DFT results

LDA predicts that tetragonal Hf4MnFe3 [#123] (pressure: 2 GPa) has a density of states within about 0.2 eV of the Fermi level of 0.648 states/eV per atom and a largest spin moment on one atom of 0.000 μB.